DFT results

| crystal | space group | functional | result |
|---|---|---|---|
| AmCuSe2 | P3m1 | r2SCAN | nearest neighbours (Cu–Se) 2.39 Å; nearest neighbours (Am–Se) 2.86 Å |
| PtNaF5 | C2/c | r2SCAN | nearest neighbours (Pt–F) 1.93 Å; nearest neighbours (Na–F) 2.21 Å |
| SrAu2 | I41/amd | r2SCAN | nearest neighbours (Au–Au) 2.70 Å; nearest neighbours (Sr–Au) 3.30 Å |
| RuLiRbF6 | P312 | r2SCAN | nearest neighbours (Ru–F) 1.93 Å; nearest neighbours (Li–F) 2.03 Å; nearest neighbours (Rb–F) 2.79 Å |
| CuSr3Ge3 | C2/m | r2SCAN | nearest neighbours (Ge–Ge) 2.48 Å; nearest neighbours (Cu–Ge) 2.56 Å; nearest neighbours (Sr–Ge) 3.08 Å |
| Pu3AgK4O12 | Im-3m | r2SCAN | nearest neighbours (Pu–O) 1.86 Å; nearest neighbours (Ag–O) 2.41 Å; nearest neighbours (K–O) 3.02 Å |
| CeSrAs2 | P6_3/mmc | r2SCAN+rVV10 | nearest neighbours (Ce–As) 2.93 Å; nearest neighbours (Sr–As) 3.18 Å |
| Ag2La2GeSi | P-6m2 | r2SCAN | nearest neighbours (Ag–Ge) 2.60 Å; nearest neighbours (Ag–Si) 2.60 Å; nearest neighbours (La–Ag) 3.30 Å |
| Li2PbGeSe2S2 | C2 | r2SCAN | nearest neighbours (Ge–S) 2.22 Å; nearest neighbours (Ge–Se) 2.35 Å; nearest neighbours (Li–S) 2.45 Å; nearest neighbours (Pb–S) 2.92 Å |
| PaGaI6 | C2/m | r2SCAN+rVV10 | nearest neighbours (Pa–I) 2.93 Å; nearest neighbours (Ga–I) 3.14 Å |
| CsNiGaF6 | P312 | r2SCAN+U | nearest neighbours (Ga–F) 1.90 Å; nearest neighbours (Ni–F) 2.02 Å; nearest neighbours (Cs–F) 2.97 Å |
| RuSrGe3 | P6_3/mmc | r2SCAN | nearest neighbours (Ru–Ge) 2.53 Å; nearest neighbours (Sr–Ge) 3.09 Å |
| UIn2Br6 | P2_1/c | r2SCAN+U | nearest neighbours (U–Br) 2.78 Å; nearest neighbours (In–Br) 3.28 Å |
| Ta3V2W | Cmmm | r2SCAN | nearest neighbours (Ta–W) 2.75 Å; nearest neighbours (Ta–V) 2.76 Å |
| Ga8Fe2Sm | Pbam | r2SCAN | nearest neighbours (Fe–Ga) 2.33 Å; nearest neighbours (Ga–Ga) 2.60 Å; nearest neighbours (Sm–Ga) 3.07 Å |
| Ba2GeO4 | P2_1/c | r2SCAN | nearest neighbours (Ge–O) 1.76 Å; nearest neighbours (Ba–O) 2.51 Å |
| Pu3FeK2O12 | C2/m | r2SCAN | nearest neighbours (Pu–O) 1.88 Å; nearest neighbours (Fe–O) 1.90 Å; nearest neighbours (K–O) 2.83 Å |
| half-Heusler PbAuHo | - | r2SCAN | nearest neighbours (Au–Pb) 2.93 Å; nearest neighbours (Ho–Au) 2.93 Å |
| Ra3Tc2O9 | R-3m | r2SCAN | nearest neighbours (Tc–O) 1.81 Å; nearest neighbours (Ra–O) 2.83 Å |
| Y2CeLi3S6 | C2/m | r2SCAN | nearest neighbours (Li–S) 2.66 Å; nearest neighbours (Y–S) 2.74 Å; nearest neighbours (Ce–S) 2.83 Å |
| TlHI2 | P2_1/c | r2SCAN+rVV10 | nearest neighbours (H–I) 1.71 Å; nearest neighbours (Tl–I) 3.39 Å |
| MnTl2Cs2Cl6 | C2/m | r2SCAN+U+rVV10 | nearest neighbours (Mn–Cl) 2.57 Å; nearest neighbours (Tl–Cl) 3.01 Å; nearest neighbours (Cs–Cl) 3.38 Å |
| Y2Sc2BCl5 | C2/m | r2SCAN | nearest neighbours (Sc–B) 2.32 Å; nearest neighbours (Y–B) 2.53 Å; nearest neighbours (Sc–Cl) 2.60 Å; nearest neighbours (Y–Cl) 2.74 Å |
| GaZr2Si | Amm2 | r2SCAN | nearest neighbours (Ga–Si) 2.50 Å; nearest neighbours (Zr–Ga) 2.78 Å; nearest neighbours (Zr–Si) 2.78 Å |
| CoY2Ge6 | Amm2 | r2SCAN | nearest neighbours (Co–Ge) 2.27 Å; nearest neighbours (Ge–Ge) 2.48 Å; nearest neighbours (Y–Ge) 2.99 Å |
| NaScSnBr6 | P-31c | r2SCAN+rVV10 | nearest neighbours (Sc–Br) 2.66 Å; nearest neighbours (Na–Br) 2.88 Å; nearest neighbours (Sn–Br) 2.97 Å |
| Ag2K3RbAs2 | Pm | r2SCAN+rVV10 | nearest neighbours (Ag–As) 2.54 Å; nearest neighbours (K–As) 3.38 Å; nearest neighbours (K–K) 3.43 Å; nearest neighbours (Rb–K) 3.44 Å |
| CaPd5Ga2 | Immm | r2SCAN | nearest neighbours (Pd–Ga) 2.43 Å; nearest neighbours (Ca–Pd) 3.23 Å |
| TiPt3Zn2 | P4/mmm | r2SCAN | nearest neighbours (Pt–Zn) 2.65 Å; nearest neighbours (Ti–Pt) 2.74 Å |
| UTl2Na3S6 | C2/m | r2SCAN | nearest neighbours (U–S) 2.58 Å; nearest neighbours (Na–S) 2.83 Å; nearest neighbours (Tl–S) 2.94 Å |
| Ga2InY2 | P4/mbm | r2SCAN | nearest neighbours (Ga–Ga) 2.53 Å; nearest neighbours (In–Ga) 2.86 Å; nearest neighbours (Y–Ga) 3.02 Å |
| ZnAuAc | P6_3/mmc | r2SCAN | nearest neighbours (Au–Zn) 2.69 Å; nearest neighbours (Ac–Au) 3.37 Å |